* α-cristobalite SiO2(101) surface with 4.9 single silanols/nm², etch step (*O)SiF3 + CH3F(g) → *OCH3 + SiF4(g) (CH3F breaking the last Si-O back bond; once the site has reacted with 2 HF), 1.63 nm² surface cell: r2SCAN+rVV10 zero-point energy correction to the adsorption energy prior to reaction 0.04 eV, change in zero-point energy from isolated reactants to isolated products 0.03 eV
* Si(100)-(2×1) with H-Si-Si-H surface dimers (one H per dimer atom), reaction Si-H* + HfCl4 → Si-Cl* + HfHCl3 at a full inhibitor layer of butylphosphonic acid (bound by BuPO3H2 + H* → PC4H10O3* + H2; 5.1 per nm²), less one molecule per cell,, 10 Pa gas pressure, 1.18 nm² cell: transition-state theory on rev-vdW-DF2//r2SCAN+rVV10 (remark: not checked against measurements; with estimated vibrations) log10(k/s⁻¹) from the adsorbed state at 250 °C -4.8
* surface reaction Al(C2H5)3(a) → Al(C2H5)2(a) + C2H5(a) on Al-terminated θ-CuAl2(001) with a pre-existing C2H5 adlayer of density 4.1 nm⁻², surface cell area 1.46 nm²: harmonic transition-state theory on r2SCAN+rVV10//rev-vdW-DF2 (remark: the same calculation in rev-vdW-DF2 missed its lab check on clean surfaces' barriers; the layer rearranges into a higher form than its reference, and a lower one may exist; getting through the layer probably has a higher barrier; may be too fast, as any rise to the separated fragments isn't counted) log10(reaction probability per collision from the gas) at 300 °C, site blocking by the layer ignored -5.1
* cyclo[C(CH2CH3)CH2CH2CH2CHCH] adsorbed on Ru(10-15): rev-vdW-DF2 d(C_ads–Ru_surf), shortest 2.13 Å, longest intra-adsorbate C-C bond length 1.53 Å
* m-ZrO2 (P21/c), epitaxial constraint: polar phase (011), biaxial strain -2%, orientation chosen by lowest energy for this phase: r2SCAN meta-GGA (remark: not checked against measurements) pseudocubic lattice parameter, shortest axis 5.164 Å, pseudocubic lattice parameter bpc, with apc ≤ bpc ≤ cpc 5.180 Å, longest pseudocubic lattice parameter 5.419 Å
* the aqueous cleavage of the Si-N bond of Si(NH2)2(OH)-NHSiH3 (a cluster model of silicon nitride) by water (helped by acetic acid), 3 further explicit waters, etchant at 1 mol/L, associative path: ωB97M-V/SMD//B3LYP-D4 (remark: this method missed its lab check) relative free energy of the product complex (PC) at 25 °C, with the sum of the isolated reactants set to zero -79.1 kJ/mol
* bare monoclinic HfO2(001), ordered monolayer of the amine C6H7N (R-NH2 → RNH2*, R = phenyl), 2.53 molecules per nm², 2 per cell: rev-vdW-DF2 (remark: this kind of calculation missed its lab check; such tilts were far too large; includes a rearrangement of the surface) mean polar angle of the tail axes w.r.t. the surface normal 38.5 deg
* gas-phase reaction Al2Me6 → 2 AlMe3: a collision-limit estimate on r2SCAN-D4//PBE0-D3(BJ) (remark: not checked against measurements) log10 of the upper limit to the high-pressure-limit rate constant (s⁻¹) at 200 °C 8.9, log10 of the upper limit to the high-pressure-limit rate constant (s⁻¹) at 300 °C 10.6, log10 of the upper limit to the high-pressure-limit rate constant (s⁻¹) at 400 °C 11.7
* HfZrO4 (HZO) in Pc, V_O–Al_Hf complex, polar orthorhombic phase, Hf and Zr in alternate (001) planes, charge +2, spin 1/2, on the O site with 2 Hf and 2 Zr at a mean 2.19 Å, about C1 symmetry, nucleus: O with 1 Al at 1.94 Å, 1 Zr at 2.36 Å and 1 Hf at 2.50 Å, with the most spin: HSE06 hybrid DFT ¹⁷O A_iso -47.3 MHz, A_dip(¹⁷O) (A∥ = A_iso + 2A_dip) -116 MHz, CQ(¹⁷O) -12.5 MHz, asymmetry parameter η 0.30, Voronoi spin population of the atom 0.763 electrons, l = 0 projected spin population in the atom's PAW sphere 0.012 electrons
* ZnInGaO4 (indium gallium zinc oxide) in R3m, vanadium dopant on an In site: G0W0@r2SCAN + r2SCAN relaxation energies (remark: less sure for a partly filled d or f shell; the host's gap may be too narrow; not converged with the cell's size; not checked against measurements) double donor level (2+/+) above Ev 1.57 eV
* TiI3 adsorbed on Si-terminated C49-TiSi2(021) (axes a < c < b): detailed balance with unit sticking on optB88-vdW//rev-vdW-DF2 (remark: the same calculation in rev-vdW-DF2 missed its lab check on binding energies) log10 of the thermal desorption rate constant k_des in s⁻¹ at 200 °C -11.5, log10 of the thermal desorption rate constant k_des in s⁻¹ at 300 °C -6.4, log10 of the thermal desorption rate constant k_des in s⁻¹ at 400 °C -2.8
* Si2N2O (disilicon dinitride oxide) in Cmc21, Cu_Si, charge 0, spin 3/2, about C1 symmetry, nucleus: N with 2 Si at 1.75 to 1.77 Å and 1 Cu at 1.89 Å, 1.89 Å from the atom with the most spin: HSE06 hybrid DFT p-orbital spin population in the atom's PAW sphere 0.593 electrons